{"formula": "CrAs2 (chromium diarsenide)", "sg": "Pnn2", "case": "at 7.5 GPa", "xc": "N12", "volume per atom [Å³ per atom]": 15}
{"formula": "BiTeSe3", "sg": "P21/m", "xc": "BEEF-vdW", "E_f [eV per atom]": -0.1}
{"formula": "MoNb9", "sg": "P4/mmm", "xc": "SevenNet-l3i5 (machine-learned potential)", "remark": "without LO-TO splitting", "maximum zone-center phonon frequency (no LO-TO splitting) [1/cm]": 199}
{"formula": "MnFe5Ni2", "sg": "Pmmm", "xc": "MACE-MPA-0 (machine-learned potential)", "bulk modulus B [GPa]": 161}
{"formula": "ordered Si0.5Ge0.5", "sg": "I-4m2", "xc": "GFN1-xTB (tight binding)", "remark": "doubtful: it relaxed to a cell whose proportions differ from the given one's by over 8%", "volume per atom [Å³ per atom]": 18}
{"formula": "In2NP", "sg": "P3m1", "case": "P3m1 order with 12% unlike pairs", "xc": "PET-OMat-S (machine-learned potential)", "E_f [eV per atom]": 0.0}
{"formula": "Sr3BiO6", "sg": "R-3", "case": "+1% uniaxial strain along [0001]", "xc": "r²SCAN+D3(BJ)", "remark": "doubtful: the average over energy may be far from the value at the Fermi level itself, and can even change the other way", "density of states N(E) averaged over approximately E_F ± 0.2 eV [states/eV per atom]": 1.160}
{"formula": "MgPb3Se2Te2", "sg": "Cmm2", "xc": "PET-OMAD-S (machine-learned potential)", "volume per atom [Å³ per atom]": 30}
{"formula": "Ru2AgCu4", "sg": "R3m", "xc": "PET-OMAD-S (machine-learned potential)", "volume per atom [Å³ per atom]": 13}
{"formula": "SrCdSSe", "sg": "R3m", "xc": "GGA-PBEsol", "remark": "doubtful", "directionally averaged hole effective mass (harmonic mean) [m₀]": 0.476}
{"formula": "V2Al5Fe", "sg": "Cmmm", "case": "at 10 GPa", "xc": "PET-OMat-S (machine-learned potential)", "volume per atom [Å³ per atom]": 13}
{"formula": "CaHfNb2O8", "sg": "I-4m2", "xc": "r²SCAN", "E_f [eV per atom]": -3.2}